First-principles data

InGaZnO4 (P2/m), W on In's site next to a vacancy of Ga, with its cations ordered, on the In site with 6 O neighbours at a mean 2.19 Å, net spin 1 μB at charge +1 and 0 μB at charge 0, in a metastable form at charge +1 by DD-r2SCAN (remark: the same atoms are lower as another defect; from an extrapolated curve; such barriers missed their lab check, and real ones can be far lower) → classical activation energy for hole capture at charge 0, from the CC diagram 0.13 eV
N at the Σ7 (321)[-111] symmetric tilt grain boundary in bcc W, interstitial, 2.66 solute atoms per nm² by PBEsol + Landauer transport (remark: the same calculation in r2SCAN missed its lab check on pure metals' clean boundaries; may not be converged) → Δγ_GB (specific resistance change from the clean GB) 0.21 fΩ m², area-specific resistance 1.31 fΩ m², mean reflection coefficient for electrons 54.5 %, G/A (Landauer) 0.4153 ×10¹⁵ S/m²